Relaxed structures from a DFT study of As on Al's site at the As core of the 90° Shockley partial in AlAs (F-43m)

They can include metastable forms and reference structures, such as a clean host or a free molecule. Learned potentials proposed many of the starting structures, and made any amorphous part.

The defect in the dipole's cell (Al287As289, charge -2), relaxed in r2SCAN:
576
Lattice="19.6482 -19.728 0.0167 22.0094 19.728 -0.0284 0 0 16.0645" pbc="T T T"
Al 22.748 -16.026 0.047
As 15.686 -13.559 0.046
As 22.64 -13.565 0.027
Al 18.011 -12.737 0.039
Al 24.928 -12.707 0.008
As 10.996 -10.291 0.047
As 17.979 -10.271 0.025
Al 20.302 -9.45 0.014
Al 13.325 -9.439 0.024
As 20.335 -6.987 0.005
Al 15.713 -6.15 0.01
Al 8.613 -6.133 0.036
As 8.522 -3.675 0.041
As 15.847 -3.693 0
As 36.233 -3.74 0.019
Al 3.82 -2.871 0.047
Al 35.821 0.344 0.043
As 35.489 2.818 0.041
As 7.64 2.873 -0.002
Al 30.66 3.607 0.031
Al 37.798 3.703 0.039
As 30.663 6.098 0.019
As 16.758 6.213 -0.011
As 23.64 6.175 -0.013
Al 33.006 6.936 0.034
Al 19.053 7.023 -0.012
Al 25.975 6.981 -0.008
As 26.002 9.448 0.002
As 19.06 9.477 -0.004
Al 14.458 10.228 -0.004
Al 21.366 10.292 -0.002
Al 28.332 10.27 0.013
As 14.422 12.667 0.021
As 21.319 12.75 0.01
As 28.301 12.738 0.01
Al 16.695 13.539 -0.002
Al 23.629 13.565 0.01
As 23.518 16.022 0.021
Al 18.851 16.848 0.027
As 20.454 -16.855 0.061
Al 31.836 -3.077 0.085
As 3.471 -0.422 0.123
As 38.192 -0.424 0.087
Al 1.143 0.416 0.09
Al 7.942 0.398 0.06
Al 13.982 0.619 0.253
As 32.265 -0.695 0.406
Al 11.661 0.606 1.37
As 12.26 -3.582 1.873
As 28.755 -0.485 1.859
As 34.343 -0.475 1.852
Al 24.379 0.423 1.907
As 10.98 2.932 1.928
As 19.183 -13.558 2.045
As 26.073 -13.531 2
Al 21.493 -12.738 2.034
As 14.476 -10.294 2.039
As 21.451 -10.279 2.02
As 28.336 -10.286 1.986
Al 16.81 -9.455 2.034
Al 23.758 -9.451 2.011
Al 30.652 -9.529 1.989
As 30.631 -7.104 1.98
As 16.852 -6.983 2.03
As 23.778 -6.995 1.999
As 9.844 -6.917 2.041
Al 19.189 -6.16 2.014
Al 26.089 -6.19 1.985
Al 12.192 -6.067 1.969
As 19.324 -3.696 2.012
As 26.171 -3.731 1.967
Al 21.666 -2.857 1.986
Al 28.48 -2.943 1.957
Al 35.035 -2.862 1.978
Al 14.702 -2.817 1.991
As 22.019 -0.406 1.969
Al 17.547 0.417 2.026
As 4.241 2.865 2.035
As 17.774 2.879 1.997
As 24.702 2.875 1.968
Al 34.204 3.489 2.04
Al 20.077 3.718 1.996
Al 27.079 3.661 1.969
Al 6.502 3.751 1.983
Al 13.245 3.798 1.968
As 34.166 6.022 2.046
As 27.15 6.138 1.992
As 13.305 6.233 1.994
As 20.179 6.18 1.999
Al 8.722 7.006 1.957
Al 15.61 7.001 1.999
Al 22.494 7.003 1.999
Al 29.496 6.951 2.028
As 15.613 9.444 2.006
As 29.519 9.44 2.021
As 22.521 9.467 2.008
Al 17.901 10.286 2.006
Al 24.842 10.286 2.013
As 17.851 12.742 2.011
As 24.81 12.751 2.021
Al 20.146 13.565 2.019
Al 27.134 13.585 2.024
As 20.028 16.024 2.03
Al 22.321 16.848 2.026
As 16.998 -16.839 2.066
Al 19.309 -16.016 2.065
Al 14.48 -12.784 2.055
Al 9.834 -9.413 2.051
Al 32.92 -6.304 2.062
As 32.851 -3.886 2.13
As 5.037 -3.678 2.061
Al 7.363 -2.799 2.085
As 15.275 -0.422 2.064
Al 4.667 0.42 2.102
Al 39.339 0.44 2.053
As 31.766 2.734 2.075
As 22.009 19.305 2.052
As 7.044 -0.349 2.206
Al 31.043 0.34 2.214
As 11.802 -0.392 3.684
As 29.48 -3.924 3.948
Al 11.205 -2.763 3.942
Al 27.705 0.383 3.862
As 22.638 -13.57 4.042
Al 24.936 -12.745 4.024
As 17.981 -10.28 4.038
As 24.886 -10.294 4.015
Al 20.302 -9.456 4.028
Al 27.19 -9.496 3.998
Al 13.317 -9.411 4.035
As 27.178 -7.059 3.993
As 20.336 -6.995 4.017
As 13.337 -6.918 4.009
Al 29.494 -6.337 3.986
Al 22.651 -6.161 4.005
Al 15.695 -6.125 4.036
As 15.8 -3.656 4.04
As 22.772 -3.703 3.993
As 36.231 -3.663 3.997
Al 25.093 -2.88 3.976
Al 18.184 -2.848 4.018
As 25.388 -0.426 3.956
As 35.936 0.333 3.974
Al 14.098 0.393 4.039
Al 20.923 0.426 4.012
As 28.222 2.82 3.995
As 14.334 2.867 3.962
As 21.217 2.882 3.997
As 7.578 3.009 4.016
Al 16.63 3.698 3.997
Al 23.554 3.705 3.987
Al 9.878 3.782 3.959
As 9.869 6.227 3.958
As 16.727 6.159 4.006
As 23.657 6.173 3.999
Al 33 6.937 4.034
Al 12.166 7.02 3.997
Al 19.026 6.996 4.006
Al 25.993 6.987 4.003
As 12.158 9.454 3.995
As 19.046 9.458 4.013
As 26.028 9.464 4.014
Al 14.468 10.234 4.018
Al 21.353 10.281 4.016
Al 28.36 10.307 4.026
As 14.443 12.668 4.04
As 21.307 12.742 4.027
As 28.364 12.797 4.025
Al 16.697 13.588 4.008
Al 23.617 13.559 4.027
As 23.497 16.018 4.037
Al 18.872 16.852 4.047
As 20.455 -16.851 4.077
Al 22.756 -16.027 4.062
As 15.691 -13.576 4.063
Al 18.015 -12.743 4.053
As 10.997 -10.292 4.051
Al 8.687 -6.018 4.053
As 8.72 -3.5 4.061
Al 31.706 -3.043 4.126
Al 3.794 -2.877 4.06
As 3.455 -0.423 4.06
As 18.579 -0.405 4.071
Al 1.132 0.422 4.07
As 35.532 2.832 4.089
Al 30.636 3.61 4.07
Al 37.864 3.69 4.06
As 30.654 6.099 4.052
As 38.361 -0.381 4.152
Al 8.063 0.61 4.294
As 31.216 -0.623 4.492
Al 10.382 0.602 5.398
As 28.929 -0.63 5.706
As 10.994 2.936 5.946
As 26.072 -13.529 6.046
As 14.496 -10.255 6.041
As 21.446 -10.281 6.038
As 28.342 -10.282 6.006
Al 23.753 -9.456 6.021
Al 30.652 -9.499 6.019
Al 16.828 -9.441 6.045
As 30.635 -7.068 6.015
As 16.866 -6.978 6.031
As 23.767 -7.003 6.013
Al 19.2 -6.158 6.026
Al 26.079 -6.209 6.002
Al 12.19 -6.067 6.037
As 26.151 -3.758 5.985
As 19.333 -3.7 6.015
As 12.25 -3.577 6.035
Al 28.473 -3.042 5.956
Al 21.672 -2.862 6.007
Al 35.107 -2.899 6.037
As 22.032 -0.415 6.013
Al 24.359 0.429 5.993
As 17.752 2.873 6.009
As 24.693 2.881 6
Al 13.279 3.733 5.979
Al 20.068 3.704 6.002
Al 27.06 3.679 5.996
Al 6.502 3.751 6.049
As 34.216 6.149 6.045
As 13.301 6.185 5.992
As 20.175 6.17 6.009
As 27.145 6.151 6.016
Al 8.725 7.004 5.977
Al 15.6 6.992 6.014
Al 22.493 6.992 6.007
As 15.608 9.441 6.028
As 29.517 9.447 6.038
As 22.519 9.455 6.018
Al 17.894 10.295 6.015
Al 24.84 10.271 6.022
As 24.802 12.735 6.029
As 17.844 12.757 6.02
Al 20.145 13.569 6.037
Al 27.123 13.564 6.028
As 16.999 -16.83 6.123
Al 19.311 -16.013 6.092
As 19.181 -13.556 6.067
Al 14.525 -12.728 6.07
Al 21.492 -12.74 6.052
Al 9.835 -9.418 6.058
As 9.844 -6.922 6.056
Al 32.932 -6.266 6.053
As 32.886 -3.837 6.088
As 5.014 -3.708 6.054
Al 7.327 -2.816 6.053
Al 14.663 -2.793 6.067
As 6.766 -0.415 6.124
As 34.849 -0.404 6.06
Al 4.495 0.41 6.101
Al 17.381 0.424 6.065
As 4.23 2.871 6.059
As 31.955 2.864 6.075
Al 34.29 3.676 6.114
Al 29.492 6.96 6.052
As 20.03 16.029 6.056
Al 22.327 16.855 6.053
As 22.074 19.319 6.084
As 14.995 -0.346 6.186
Al 32.526 0.467 6.211
Al 39.399 0.46 6.185
As 10.231 -0.41 7.695
As 25.573 -0.42 7.928
Al 28.016 0.357 7.858
Al 24.928 -12.71 8.041
As 24.888 -10.266 8.031
Al 27.197 -9.479 8.014
Al 20.304 -9.447 8.048
As 13.366 -6.958 8.024
As 20.337 -6.985 8.039
As 27.19 -7.04 8.011
Al 29.496 -6.269 8.021
Al 22.657 -6.157 8.025
Al 15.715 -6.148 8.041
As 29.527 -3.848 7.995
As 15.848 -3.691 8.031
As 22.788 -3.695 8.015
Al 18.208 -2.865 8.028
Al 25.116 -2.858 7.993
Al 10.84 -2.79 7.952
As 18.581 -0.422 8.018
Al 20.901 0.429 8.001
As 28.27 2.822 7.971
As 7.641 2.874 8.03
As 21.203 2.883 8.012
As 14.415 3.018 8.013
Al 23.54 3.71 8.006
Al 9.895 3.767 7.959
Al 16.696 3.769 8.02
As 9.864 6.21 7.981
As 16.759 6.212 8.022
As 23.643 6.172 8.019
Al 12.169 6.991 8
Al 19.052 7.027 8.016
Al 25.979 6.977 8.026
As 12.159 9.428 8
As 26.005 9.445 8.035
As 19.059 9.482 8.02
Al 14.455 10.25 8.033
Al 21.366 10.292 8.028
Al 28.334 10.267 8.048
As 21.32 12.749 8.039
As 28.302 12.736 8.043
Al 16.69 13.568 8.035
Al 23.631 13.564 8.041
As 20.458 -16.854 8.102
Al 22.751 -16.025 8.083
As 22.64 -13.566 8.061
As 15.691 -13.548 8.087
Al 18.015 -12.731 8.076
As 10.995 -10.281 8.071
As 17.982 -10.266 8.059
Al 13.326 -9.434 8.054
Al 8.613 -6.133 8.068
As 8.522 -3.676 8.073
As 36.227 -3.705 8.069
Al 31.792 -2.98 8.092
Al 3.824 -2.872 8.079
As 31.643 -0.609 8.096
As 38.209 -0.411 8.12
Al 1.168 0.42 8.133
Al 7.942 0.399 8.092
As 35.492 2.846 8.105
Al 30.667 3.588 8.081
Al 37.804 3.716 8.095
As 30.668 6.088 8.054
Al 33.002 6.95 8.061
As 14.417 12.694 8.057
As 23.521 16.022 8.052
Al 18.854 16.86 8.065
As 3.49 -0.422 8.156
Al 35.839 0.38 8.209
Al 13.981 0.62 8.283
Al 11.661 0.607 9.401
As 12.259 -3.581 9.904
Al 24.386 0.417 9.936
As 26.076 -13.528 10.033
As 28.343 -10.28 10.018
Al 23.758 -9.451 10.043
Al 30.66 -9.516 10.023
As 30.645 -7.09 10.013
As 23.779 -6.995 10.033
Al 19.191 -6.156 10.047
Al 26.089 -6.188 10.018
Al 12.192 -6.066 10.001
As 19.325 -3.693 10.045
As 26.179 -3.732 10.003
Al 21.667 -2.855 10.018
Al 28.49 -2.929 9.987
Al 14.701 -2.816 10.022
As 28.839 -0.484 9.962
As 22.021 -0.405 10.004
As 10.98 2.933 9.96
As 17.774 2.878 10.028
As 24.707 2.872 10.001
Al 20.077 3.719 10.024
Al 27.088 3.652 9.999
Al 6.504 3.753 10.017
Al 13.245 3.799 9.999
As 27.154 6.132 10.024
As 13.304 6.234 10.026
As 20.179 6.182 10.026
Al 8.725 7.011 9.99
Al 15.609 7.004 10.029
Al 22.494 7.004 10.028
As 15.611 9.447 10.034
As 22.521 9.467 10.038
Al 17.901 10.286 10.032
Al 24.842 10.286 10.043
As 17.853 12.738 10.035
Al 20.147 13.563 10.047
As 16.993 -16.844 10.116
Al 19.298 -16.017 10.104
As 19.184 -13.557 10.081
Al 14.482 -12.761 10.093
Al 21.493 -12.738 10.067
As 14.479 -10.276 10.071
As 21.452 -10.278 10.054
Al 9.833 -9.412 10.082
Al 16.814 -9.446 10.068
As 16.854 -6.976 10.062
As 9.844 -6.916 10.073
Al 32.917 -6.22 10.085
As 32.874 -3.782 10.131
As 5.037 -3.678 10.094
Al 7.363 -2.8 10.118
Al 35.105 -2.804 10.089
As 15.273 -0.422 10.095
As 34.607 -0.425 10.135
Al 4.671 0.42 10.14
Al 17.545 0.416 10.055
Al 39.348 0.423 10.109
As 31.808 2.74 10.119
As 4.244 2.866 10.07
Al 34.222 3.565 10.108
As 34.163 6.075 10.068
Al 29.503 6.94 10.065
As 29.521 9.433 10.055
As 24.81 12.751 10.053
Al 27.134 13.585 10.056
As 20.034 16.017 10.058
Al 22.322 16.849 10.057
As 22.022 19.305 10.075
As 7.048 -0.349 10.24
Al 31.234 0.308 10.247
As 11.8 -0.392 11.716
Al 27.701 0.386 11.897
As 24.886 -10.295 12.047
Al 27.191 -9.497 12.029
As 27.18 -7.061 12.024
As 13.336 -6.913 12.043
Al 29.497 -6.34 12.017
Al 22.653 -6.16 12.038
As 29.488 -3.93 11.975
As 22.772 -3.702 12.026
Al 25.093 -2.881 12.004
Al 11.204 -2.764 11.974
Al 18.181 -2.847 12.049
As 25.386 -0.427 11.992
Al 20.913 0.429 12.038
Al 35.927 0.379 11.974
As 28.224 2.819 12.032
As 14.333 2.866 11.993
As 21.214 2.885 12.027
As 7.579 3.008 12.05
Al 16.63 3.697 12.027
Al 23.551 3.709 12.011
Al 9.879 3.781 11.992
As 9.868 6.226 11.991
As 16.727 6.157 12.034
As 23.655 6.176 12.029
Al 12.165 7.018 12.03
Al 19.026 6.994 12.034
Al 25.992 6.99 12.029
As 12.155 9.451 12.029
As 19.046 9.454 12.039
As 26.027 9.467 12.045
Al 14.461 10.24 12.04
Al 21.352 10.281 12.046
As 14.434 12.675 12.049
Al 16.705 13.551 12.048
As 20.453 -16.855 12.11
Al 22.752 -16.029 12.095
As 15.696 -13.557 12.093
As 22.638 -13.571 12.074
Al 18.015 -12.735 12.085
Al 24.935 -12.746 12.056
As 10.994 -10.283 12.086
As 17.984 -10.273 12.071
Al 20.304 -9.452 12.061
Al 13.316 -9.405 12.069
As 20.337 -6.992 12.051
Al 15.695 -6.122 12.068
Al 8.688 -6.02 12.087
As 15.799 -3.655 12.072
As 36.261 -3.731 12.059
As 8.719 -3.502 12.095
Al 3.792 -2.877 12.093
As 3.451 -0.424 12.095
As 18.572 -0.404 12.102
As 38.273 -0.417 12.12
Al 1.123 0.415 12.106
Al 14.096 0.393 12.07
As 35.5 2.844 12.095
Al 30.65 3.579 12.111
Al 37.805 3.705 12.086
As 30.66 6.08 12.09
Al 32.997 6.948 12.071
Al 28.361 10.307 12.056
As 21.307 12.739 12.057
As 28.364 12.797 12.057
Al 23.615 13.56 12.059
As 23.496 16.018 12.069
Al 18.877 16.855 12.071
Al 31.715 -3.054 12.165
Al 8.062 0.609 12.33
As 31.248 -0.638 12.612
Al 10.382 0.6 13.432
As 28.946 -0.627 13.737
As 28.34 -10.284 14.038
As 30.637 -7.074 14.047
As 23.77 -7.003 14.046
Al 26.083 -6.211 14.032
As 26.154 -3.759 14.014
As 19.329 -3.7 14.047
Al 28.472 -3.037 13.966
Al 21.667 -2.862 14.036
As 22.015 -0.413 14.041
As 34.887 -0.444 14.007
Al 24.332 0.439 14.004
As 10.994 2.934 13.978
As 17.75 2.874 14.041
As 24.685 2.888 14.028
Al 13.28 3.73 14.011
Al 20.066 3.705 14.032
Al 27.049 3.694 14.012
As 13.3 6.181 14.024
As 20.174 6.171 14.041
As 27.141 6.162 14.045
Al 8.724 7.002 14.01
Al 15.598 6.989 14.041
Al 22.491 6.993 14.038
As 15.606 9.436 14.049
Al 17.899 10.275 14.049
As 16.978 -16.848 14.131
Al 19.29 -16.025 14.117
As 19.177 -13.563 14.096
As 26.071 -13.53 14.078
Al 14.516 -12.728 14.095
Al 21.488 -12.744 14.083
As 14.493 -10.255 14.074
As 21.446 -10.284 14.07
Al 23.753 -9.457 14.053
Al 30.651 -9.505 14.053
Al 9.835 -9.42 14.095
Al 16.826 -9.441 14.077
As 16.864 -6.978 14.063
As 9.844 -6.923 14.092
Al 32.94 -6.291 14.08
Al 19.198 -6.159 14.058
Al 12.189 -6.067 14.072
As 32.904 -3.867 14.116
As 5.012 -3.708 14.087
As 12.25 -3.577 14.069
Al 35.118 -2.905 14.061
Al 7.325 -2.816 14.086
Al 14.662 -2.793 14.1
Al 4.489 0.408 14.136
Al 17.378 0.425 14.097
Al 39.336 0.423 14.141
As 31.962 2.815 14.132
As 4.23 2.87 14.091
Al 6.501 3.75 14.082
Al 34.3 3.677 14.097
As 34.205 6.15 14.082
Al 29.492 6.963 14.076
As 29.516 9.448 14.069
As 22.517 9.457 14.051
Al 24.838 10.273 14.053
As 17.854 12.727 14.056
As 24.8 12.736 14.062
Al 20.145 13.565 14.068
Al 27.121 13.564 14.06
As 20.031 16.022 14.086
Al 22.322 16.855 14.085
As 22.038 19.316 14.112
As 6.762 -0.416 14.159
As 14.993 -0.346 14.219
Al 32.601 0.412 14.32
As 10.232 -0.41 15.729
As 25.535 -0.418 15.939
Al 27.931 0.4 15.85
Al 27.202 -9.472 16.046
As 27.204 -7.027 16.044
Al 29.512 -6.253 16.048
As 29.534 -3.81 16.018
As 22.783 -3.696 16.044
Al 25.11 -2.865 16.017
Al 10.84 -2.791 15.985
Al 20.894 0.431 16.034
As 28.253 2.845 15.994
As 21.199 2.885 16.045
As 14.415 3.017 16.046
Al 23.535 3.714 16.036
Al 9.894 3.764 15.992
As 9.862 6.207 16.014
Al 12.168 6.984 16.032
As 12.158 9.42 16.033
As 24.891 -10.261 16.064
As 13.365 -6.962 16.059
Al 22.656 -6.159 16.056
Al 18.205 -2.866 16.061
As 18.577 -0.422 16.052
Al 16.696 3.769 16.053
